compound & system & theory & remark & result \\
\hline
methylated amorphous SiO2 (a model of SiOCH), with 2.8 Si-CH3 and 1.4 OH per nm² & reaction Ru(tmm)(CO)3 → Ru(tmm)(CO)2* + CO (Ru(tmm)(CO)3 = tricarbonyl(trimethylenemethane)ruthenium) at a full inhibitor layer of octylphosphonic acid (bound by OctPO3H2 + OH* → PC8H18O3* + H2O; 0.7 per nm²), 1.45 nm² cell & HSE06-D3(BJ)//r2SCAN+rVV10 & not checked against measurements; one patch of a glass that a learned potential made; the slab may have a lower form & reaction energy from the separated reactants to the separated products 1.19 eV \\
the reaction RhH(PF3)4* → RhH(PF3)3* + PF3* on Al/Rh-terminated RhAl(110) & - & harmonic transition-state theory on RPBE//rev-vdW-DF2 & - & base-10 logarithm of the per-site reverse rate constant in s⁻¹ at 300 °C and unit coverages -15.4; reactive sticking coefficient at 300 °C (log10) -18.3 \\
the aqueous cleavage of the Si-O bond of Si(OSiH3)3-OH (a cluster model of SiO2) by HF2⁻ & 3 further explicit waters, etchant at 1 mol/L, associative path & ωB97M-V/SMD//B3LYP-D4 & this method missed its lab check & Gibbs energy change ΔG for forming the prereaction complex from the separated reactants at 25 °C 22.9 kJ mol⁻¹; Gibbs activation energy ΔG‡ of TS1 measured from the separate reactants (2 H transfers with formation of the Si-F bond, 25 °C) 46.6 kJ mol⁻¹; relative free energy ΔG of the adduct IM1 at 25 °C (separated reactants taken as zero) 30.3 kJ mol⁻¹; Gibbs free energy of TS2 (2 H transfers) relative to the separated reactants at 25 °C 46.0 kJ mol⁻¹; relative Gibbs energy of the adduct INT2 (25 °C, separated reactants as zero) 33.4 kJ mol⁻¹; G(TS3, Si-O breaking) − ΣG(isolated reactants) at 25 °C 45.3 kJ mol⁻¹ \\
bare RuAl(110) surface & surface Al atom (bonded to 6 Ru and 3 Al, and to Cl of the adsorbate; level with the adsorbate-free surface's top heavy atom; one of 3 alike) beside reacted SiMeCl3 (split into CH3Si (on Al and Ru) and 3 × Cl (on Al and Ru)), surface coverage 1.00 nm⁻² & RPBE ΔSCF on r2SCAN+rVV10 geometries & its lab check passed, but had no case like this; other products may be lower & ΔBE(Al 2p3/2) vs. the substrate peak 0.60 eV \\
aqueous conversion of [Cu(C5H7NO4)(H2O)]⁻ (distorted T-shaped, singlet, ligand bound by 1 amine N and 1 carboxyl O) to [Cu(C5H7NO4)(H2O)2]⁻ (T-shaped, singlet, ligand bound by 1 amine N) & balanced by liquid water; ligand, in any protonation state: L-glutamate & ωB97M-V/SMD//B3LYP-D4 with no outer waters & not checked against measurements & change in standard Gibbs free energy at 25 °C 12.2 kJ mol⁻¹ \\
AlN(0001) with θ(NH2) = 0.75 and θ(NH3) = 0.25 per top-layer Al atom & reaction N-H* + Mo(NtBu)2(NMe2)2 → N-Mo(NtBu)2(NMe2)* + HNMe2 (Mo(NtBu)2(NMe2)2 = bis(tert-butylimido)bis(dimethylamido)molybdenum), 1.00 nm² supercell & ωB97M-V//r2SCAN+rVV10 & not checked against measurements; the polar slab has an unscreened field & reaction energy from the separated reactants to the separated products -0.76 eV \\
hydrogenated amorphous silicon carbon nitride (SiCN:H) with 39 at.% H (model composition Si36N22C28H54) & reaction Si-H + CH3OH → Si-OCH3 + H2 of one molecule with one Si-H bond, at one 1.49 Å bond picked for a low product, with the attacked Si bonded to 1 H, 1 N and 2 C, and the leaving H to 1 Si & r2SCAN+rVV10 & not checked against measurements; the glass is a bond-switching model & ΔE(free molecule + empty glass → pre-reaction complex) -0.59 eV \\
Mo-substituted β-Ga2O3 (C2/m, Mo on Ga sites, Mo/(Mo+Ga) = 8.33 at.%, 3.2×10²¹ cm⁻³) & charge-neutral periodic doping, site bonded to 6 oxygen atoms, cell fixed to the undoped r2SCAN lattice, no spin-orbit interaction & LAK on r2SCAN geometries & not checked against measurements & spin magnetic moment per dopant atom 3 μB; local magnetic moment of Mo 2.54 μB; contribution of Mo's neighbours to the magnetic moment 0.14 μB \\
unsupported ultrathin film of rutile-phase GeO2 (P42/mnm) consisting of 4 cation planes parallel to (110) & 2×1 supercell, 2 × (NH substituted for O) per 36 Å² cell on each surface & one-shot HSE06 on r2SCAN+rVV10 orbitals and geometries & this method missed its lab check; sensitive to the arrangement of H; the k-mesh can miss a band edge & ionisation energy from the bulk band edge (mean of both faces) 7.31 eV \\
C6H5NH2···cyclo[OSiH2OSiH2OSiH2OSiH2] reactant complex leading to C6H5NHSiH2OSiH2OSiH2OSiH2OH in the gas phase & singlet; second reactant: a molecular model of a siloxane ring of four Si; surface modeled: silica & ωB97X-D3(BJ) & - & entropy difference ΔS vs. free reactants (298 K, 1 bar) -182.7 J/(mol K); Hirshfeld partial charge summed over the first reactant's atoms 0.13 e \\
substitutional CH3 on the Se site in a freestanding 2H-WSe2 monolayer & - & DFT-HSE06 & the same atoms are lower as another defect; such sites, shapes and spins missed their lab check & total magnetic moment (spin only) in charge state +1 0.0 μB; total magnetic moment (spin only) in charge state 0 1 μB; total magnetic moment (spin only) in charge state -1 0.0 μB \\
the bcc Mo(110) / 12.5 C atoms per nm² / bcc Mo(110) junction & listed from the bottom up, close-packed rows parallel & LAK + Landauer transport & the same calculation in r2SCAN missed its lab check on sharp joins of pure metals; an idealized interface; a lower structure may exist & ASR (area-specific resistance) 1.49 fΩ m²; mean electron reflectivity 62.4 %; Landauer conductance per unit cross-sectional area 0.4195 ×10¹⁵ S/m² \\